Computed values

crystal; theory; remark; result
the gas-phase dissociative ionization e⁻ + AlMe(NH3) → AlMe⁺ + NH3 + 2 e⁻; r²SCAN-D4//ωB97X-D3(BJ); not checked against measurements; minimum energy thermochemically required for the reaction at 0 K 8.04 eV
the gas-phase dissociation WOCl4(OMe2)⁺ → WOCl3(OMe2)⁺ + Cl; ωB97M-V//ωB97X-D3(BJ); not checked against measurements; ΔE of dissociation at 0 K 0.44 eV